Simulation summary

Compound, System, Functional, Remark, Transition level above valence band of orthorhombic Hf0.5Zr0.5O2 (+1/0) [eV], Transition level below conduction band of orthorhombic Hf0.5Zr0.5O2 (+1/0) [eV], Transition level above valence band of amorphous SiO2 (+1/0) [eV], Transition level below conduction band of amorphous SiO2 (+1/0) [eV]
an O vacancy near the interface of orthorhombic Hf0.5Zr0.5O2(100) on amorphous SiO2, "3.0 Å into the orthorhombic Hf0.5Zr0.5O2 from interface 2, at a site bonded to 2 Hf + 1 Zr", DFT-HSE06, one site in one model; not converged with the cell's size; this method missed its lab check, 4.59, 0.98, 5.00, 2.47